Calculated properties

1. substitutional N at the O site in amorphous InGaZnO4, parent site O, CN = 4: Ga (1.92 Å), Zn (1.94, 1.99, 2.06 Å): r2SCAN meta-GGA (remark: a learned potential made the glass; not checked against measurements, and a related check on crystals missed; one site in one model) reaction energy of filling the O vacancy (negative if favourable) (from ½N2, charge 0 when empty and -1 when filled, Fermi level at the conduction band minimum) -0.40 eV, reaction energy of filling the O vacancy (negative if favourable) (from ½N2, charge +2 when empty and -1 when filled, Fermi level at the conduction band minimum) -0.52 eV
2. substitutional N on the O site in amorphous In-Zn-O (In:Zn = 1:1), O site, defect-free cell: d(O–Zn) = 1.96, 2.22 Å, d(O–In) = 2.09, 2.14 Å: DD-PBE0 (remark: a learned potential made the glass; not checked against measurements, and a related check on crystals missed; one site in one model) reaction energy of filling the O vacancy (negative if favourable) (from ½N2, charge 0 when empty and -1 when filled, Fermi level at the conduction band minimum) 0.86 eV, reaction energy of filling the O vacancy (negative if favourable) (from ½N2, charge +2 when empty and -1 when filled, Fermi level at the conduction band minimum) 1.05 eV
3. N on O's site in amorphous In-Ga oxide (In:Ga = 2:1), at an O site originally bonded to In at 2.14 Å, In at 2.16 Å, In at 2.20 Å, In at 2.38 Å: HSE06 (relaxed in HSE06) (remark: a learned potential made the glass; not checked against measurements, and a related check on crystals missed; one site in one model) reaction energy of filling the O vacancy (negative if favourable) (from ½N2, charge 0 when empty and -1 when filled, Fermi level at the conduction band minimum) 0.56 eV, reaction energy of filling the O vacancy (negative if favourable) (from ½N2, charge +2 when empty and -1 when filled, Fermi level at the conduction band minimum) 0.21 eV
4. substitutional F on the O site in amorphous In-Zn-O (In:Zn = 1:5), O site, d(O–Zn) = 1.95, 1.96, 1.96, 2.01 Å in the pristine structure: DD-PBE0 (remark: a learned potential made the glass; not checked against measurements; one site in one model) reaction energy of filling the O vacancy (negative if favourable) (from ½F2, charge 0 when empty and +1 when filled, Fermi level at the conduction band minimum) -4.19 eV, reaction energy of filling the O vacancy (negative if favourable) (from ½F2, charge +2 when empty and +1 when filled, Fermi level at the conduction band minimum) -4.11 eV
5. substitutional N at the O site in amorphous In2O3, O site, d(O–In) = 2.12, 2.13, 2.26, 2.36 Å in the pristine structure: HSE06 (relaxed in HSE06) (remark: a learned potential made the glass; not checked against measurements, and a related check on crystals missed; one site in one model) reaction energy of filling the O vacancy (negative if favourable) (from ½N2, charge 0 when empty and -1 when filled, Fermi level at the conduction band minimum) 0.91 eV, reaction energy of filling the O vacancy (negative if favourable) (from ½N2, charge +2 when empty and -1 when filled, Fermi level at the conduction band minimum) 1.32 eV
6. substitutional Cl at the O site in amorphous Ga2O3, at an O site with original Ga–O bond lengths of 1.90, 1.90 and 1.98 Å: HSE06 (relaxed in HSE06) (remark: a learned potential made the glass; not checked against measurements; one site in one model) reaction energy of filling the O vacancy (negative if favourable) (from ½Cl2, charge 0 when empty and +1 when filled, Fermi level at the conduction band minimum) -0.83 eV, reaction energy of filling the O vacancy (negative if favourable) (from ½Cl2, charge +2 when empty and +1 when filled, Fermi level at the conduction band minimum) -2.11 eV
7. substitutional Cl on the O site in amorphous In-Zn-O (In:Zn = 2:1), at the oxygen position bound to indium at 2.11, 2.14 and 2.16 Å and to zinc at 2.39 Å before defect formation: r2SCAN meta-GGA (remark: a learned potential made the glass; not checked against measurements; one site in one model) reaction energy of filling the O vacancy (negative if favourable) (from ½Cl2, charge 0 when empty and +1 when filled, Fermi level at the conduction band minimum) -2.65 eV, reaction energy of filling the O vacancy (negative if favourable) (from ½Cl2, charge +2 when empty and +1 when filled, Fermi level at the conduction band minimum) -0.43 eV
8. N_O defect in a-In-Ga-Zn-O with a cation ratio of In:Ga:Zn = 1:2:1, first shell of the O site before the defect is introduced: Ga at 1.84 Å, Zn at 1.92 Å, In at 2.10 Å: HSE06 hybrid DFT (remark: a learned potential made the glass; not checked against measurements, and a related check on crystals missed; one site in one model; includes a lasting rearrangement of the glass) reaction energy of filling the O vacancy (negative if favourable) (from ½N2, charge 0 when empty and -1 when filled, Fermi level at the conduction band minimum) -0.01 eV, reaction energy of filling the O vacancy (negative if favourable) (from ½N2, charge +2 when empty and -1 when filled, Fermi level at the conduction band minimum) -0.09 eV